harmonic transition-state theory on optB88-vdW//rev-vdW-DF2 predicts that the dissociation of adsorbed CF₃C(O)₂CHC(O)CF₂O into adsorbed CF₃C(O)₂CHC(O)CFO and F on Cu(111) (remark: the same calculation in rev-vdW-DF2 missed its lab check on barriers; the saddle is mainly another motion than the bond's breaking) has a log10 of the forward rate coefficient in s⁻¹ at 200 °C of 10.4, a log10 of the forward rate coefficient in s⁻¹ at 300 °C of 10.8, a log10 of the forward rate coefficient in s⁻¹ at 400 °C of 11.1 and a log10 of the backward rate constant in site⁻¹ s⁻¹ at 300 °C and unit coverages of 3.5.
harmonic transition-state theory on rev-vdW-DF2 predicts that B-B bond scission in adsorbed B2 to give 2 B* on Ru(101̄5) (remark: this method missed its lab check on barriers) has a log10 of the forward rate coefficient in s⁻¹ at 200 °C of 8.3, a log10 of the forward rate coefficient in s⁻¹ at 300 °C of 9.2, a log10 of the forward rate coefficient in s⁻¹ at 400 °C of 9.8 and a log10 of the backward rate constant in site⁻¹ s⁻¹ at 300 °C and unit coverages of 1.7.
harmonic transition-state theory on r2SCAN+rVV10//rev-vdW-DF2 predicts that the reaction NH2NH* → NH2N* + H* on Mo(110) (remark: the same calculation in rev-vdW-DF2 missed its lab check on barriers) has a log10 of the forward rate coefficient in s⁻¹ at 200 °C of 3.9, a log10 of the forward rate coefficient in s⁻¹ at 300 °C of 5.6, a log10 of the forward rate coefficient in s⁻¹ at 400 °C of 6.8 and a log10 of the backward rate constant in site⁻¹ s⁻¹ at 300 °C and unit coverages of -2.2.
harmonic transition-state theory on rev-vdW-DF2 predicts that the reaction cyclo[C(CH)CHCHCHCH]* → cyclo[CCHCHCHCH]* + CH* on Ni-terminated δ-Ni2Si(100) (axes b < a < c) (remark: this method missed its lab check on barriers) has a log10 of the forward rate coefficient in s⁻¹ at 200 °C of -7.4, a log10 of the forward rate coefficient in s⁻¹ at 300 °C of -3.8, a log10 of the forward rate coefficient in s⁻¹ at 400 °C of -1.3 and a log10 of the backward rate constant in site⁻¹ s⁻¹ at 300 °C and unit coverages of 3.9.
harmonic transition-state theory on r2SCAN+rVV10//rev-vdW-DF2 gives the reaction Ir(acac)3* → Ir(CH3C(O)CC(CH3)O)(acac)2* + H* on Ir(111) precovered with 1.9 acac per nm² (1.61 nm² cell, acac: acetylacetonate) (remark: the same calculation in rev-vdW-DF2 missed its lab check on clean surfaces' barriers; the barrier may be too high, as the path starts above the reactants' lowest state; may be too fast, as any rise to the separated fragments isn't counted) a log10 of the forward rate coefficient in s⁻¹ at 200 °C of 7.8, a log10 of the forward rate coefficient in s⁻¹ at 300 °C of 8.1 and a log10 of the forward rate coefficient in s⁻¹ at 400 °C of 8.4.
harmonic transition-state theory on RPBE//rev-vdW-DF2 predicts that TaCl₄* → TaCl₃* + Cl* on the Si-terminated TaSi₂(101̄2) surface has a log10 of the forward rate coefficient in s⁻¹ at 200 °C of 12.7, a log10 of the forward rate coefficient in s⁻¹ at 300 °C of 12.7 and a log10 of the forward rate coefficient in s⁻¹ at 400 °C of 12.6.
harmonic transition-state theory on rev-vdW-DF2 predicts that the elementary step *CH₃NH → *CH₃N + *H on the Ni/Si-terminated (010) facet of NiSi in the cell setting with b < a < c (remark: this method missed its lab check on barriers) has a log10 of the forward rate coefficient in s⁻¹ at 200 °C of 4.3, a log10 of the forward rate coefficient in s⁻¹ at 300 °C of 5.9, a log10 of the forward rate coefficient in s⁻¹ at 400 °C of 7.1 and a log10 of the backward rate constant in site⁻¹ s⁻¹ at 300 °C and unit coverages of 2.4.
harmonic transition-state theory on optB88-vdW//rev-vdW-DF2 gives c-[CCCH₂CH₂CHCHCHCH₂]* + O* → c-[CCCH₂CH₂CCHCHCH₂]* + OH* on Rh(211) (remark: the same calculation in rev-vdW-DF2 missed its lab check on barriers) a 200 °C forward rate constant per site at unit coverages, log10(k/s⁻¹) of -4.7, a 300 °C forward rate constant per site at unit coverages, log10(k/s⁻¹) of -1.7, a 400 °C forward rate constant per site at unit coverages, log10(k/s⁻¹) of 0.4 and a log10 of the backward rate constant in site⁻¹ s⁻¹ at 300 °C and unit coverages of 0.0.
harmonic transition-state theory on rev-vdW-DF2 predicts that the reaction CoCl2* + Al* → AlCl* + CoCl* on Al/Co-terminated CoAl(110) (remark: this method missed its lab check on barriers; the saddle is only one stage's, and another may be higher; a lower minimum lies just before the saddle; DFT didn't follow the whole path) has a 200 °C forward rate constant per site at unit coverages, log10(k/s⁻¹) of 12.3, a 300 °C forward rate constant per site at unit coverages, log10(k/s⁻¹) of 12.4 and a 400 °C forward rate constant per site at unit coverages, log10(k/s⁻¹) of 12.4.
harmonic transition-state theory on optB88-vdW//rev-vdW-DF2 predicts that the surface reaction CH₂CC_ads → CHCC_ads + H_ads on IrAl(110), Al/Ir termination (remark: the same calculation in rev-vdW-DF2 missed its lab check on barriers) has a log10 of the forward rate coefficient in s⁻¹ at 200 °C of 1.2, a log10 of the forward rate coefficient in s⁻¹ at 300 °C of 3.3, a log10 of the forward rate coefficient in s⁻¹ at 400 °C of 4.8 and a log10 of the backward rate constant in site⁻¹ s⁻¹ at 300 °C and unit coverages of 6.7.
harmonic transition-state theory on rev-vdW-DF2 gives the surface reaction CH₃C(CH₂)NC(CH₃)N_ads → CH₃C(CH)NC(CH₃)N_ads + H_ads on NiAl(110), Al/Ni termination (remark: this method missed its lab check on barriers) a log10 of the forward rate coefficient in s⁻¹ at 200 °C of 5.9, a log10 of the forward rate coefficient in s⁻¹ at 300 °C of 6.9, a log10 of the forward rate coefficient in s⁻¹ at 400 °C of 7.7 and a log10 of the backward rate constant in site⁻¹ s⁻¹ at 300 °C and unit coverages of 6.9.
harmonic transition-state theory on r2SCAN+rVV10//rev-vdW-DF2 gives the surface reaction CH₃CH₂C_ads → CH₃CHC_ads + H_ads on CoSi(100), Co/Si termination (remark: the same calculation in rev-vdW-DF2 missed its lab check on barriers; the slab's lower magnetic state isn't used) a log10 of the forward rate coefficient in s⁻¹ at 200 °C of 6.0, a log10 of the forward rate coefficient in s⁻¹ at 300 °C of 7.3, a log10 of the forward rate coefficient in s⁻¹ at 400 °C of 8.2 and a log10 of the backward rate constant in site⁻¹ s⁻¹ at 300 °C and unit coverages of 10.0.
harmonic transition-state theory on r2SCAN+rVV10//rev-vdW-DF2 predicts that HN(CH₃)₂* → N(CH₃)₂* + H* on the Si-terminated tetragonal MoSi₂(112) surface (remark: the same calculation in rev-vdW-DF2 missed its lab check on barriers) has a log10 of the forward rate coefficient in s⁻¹ at 200 °C of 3.4, a log10 of the forward rate coefficient in s⁻¹ at 300 °C of 5.1, a log10 of the forward rate coefficient in s⁻¹ at 400 °C of 6.3, a log10 of the backward rate constant in site⁻¹ s⁻¹ at 300 °C and unit coverages of -0.1 and a log10 of the reactive uptake coefficient per gas-surface collision at T = 300 °C of 0.0.
harmonic transition-state theory on rev-vdW-DF2 gives the reaction Mo((CH3)3CN)(N(CH3)2)2* → Mo(N(CH3)2)2* + (CH3)3CN* on Si-terminated Mo3Si(110) (remark: this method missed its lab check on barriers) a log10 of the forward rate coefficient in s⁻¹ at 200 °C of 4.7, a log10 of the forward rate coefficient in s⁻¹ at 300 °C of 6.1, a log10 of the forward rate coefficient in s⁻¹ at 400 °C of 7.1 and a log10 of the backward rate constant in site⁻¹ s⁻¹ at 300 °C and unit coverages of -0.4.
harmonic transition-state theory on RPBE//rev-vdW-DF2 gives Al(N(CH₃)₂)(CH₃)* → Al(N(CH₃)₂)* + CH₃* on the Al-terminated Al₃Ti(110) surface a log10 of the forward rate coefficient in s⁻¹ at 200 °C of 0.0, a log10 of the forward rate coefficient in s⁻¹ at 300 °C of 2.2, a log10 of the forward rate coefficient in s⁻¹ at 400 °C of 3.8 and a log10 of the backward rate constant in site⁻¹ s⁻¹ at 300 °C and unit coverages of 9.7.
harmonic transition-state theory on RPBE//rev-vdW-DF2 predicts that SiHOCH(CH₃)₂* dissociation to CH₃CH(CH₃)O* and SiH* on the silicon-terminated (021) surface of C49-phase TiSi₂ (a < c < b setting) (remark: the surface itself rearranges) has a log10 of the forward rate coefficient in s⁻¹ at 200 °C of 13.0, a log10 of the forward rate coefficient in s⁻¹ at 300 °C of 13.1 and a log10 of the forward rate coefficient in s⁻¹ at 400 °C of 13.1.
harmonic transition-state theory on RPBE//rev-vdW-DF2 gives SiClN(CH₃)₂(ads) → SiN(CH₃)₂(ads) + Cl(ads) on Si-terminated PtSi(011) (axes b < a < c) a log10 of the forward rate coefficient in s⁻¹ at 200 °C of 7.2, a log10 of the forward rate coefficient in s⁻¹ at 300 °C of 8.4, a log10 of the forward rate coefficient in s⁻¹ at 400 °C of 9.2 and a log10 of the backward rate constant in site⁻¹ s⁻¹ at 300 °C and unit coverages of 6.4.
harmonic transition-state theory on optB88-vdW//rev-vdW-DF2 gives the reaction Ta(NH3)F2* → TaF2* + NH3* on N-terminated ε-TaN(10-11) (remark: the same calculation in rev-vdW-DF2 missed its lab check on barriers; the barrier may be too low, as DFT didn't follow the whole path) a log10 of the forward rate coefficient in s⁻¹ at 200 °C of 8.3, a log10 of the forward rate coefficient in s⁻¹ at 300 °C of 9.0, a log10 of the forward rate coefficient in s⁻¹ at 400 °C of 9.6 and a log10 of the backward rate constant in site⁻¹ s⁻¹ at 300 °C and unit coverages of 4.7.
harmonic transition-state theory on rev-vdW-DF2 predicts that the step Ti(CH₃)Cl₃* + H* → Ti(CH₃)Cl₂* + HCl* on the Al-terminated γ-TiAl(110) surface (remark: this method missed its lab check on barriers) has a 200 °C forward rate constant per site at unit coverages, log10(k/s⁻¹) of -8.5, a 300 °C forward rate constant per site at unit coverages, log10(k/s⁻¹) of -4.5, a 400 °C forward rate constant per site at unit coverages, log10(k/s⁻¹) of -1.7 and a log10 of the backward rate constant in site⁻¹ s⁻¹ at 300 °C and unit coverages of 11.9.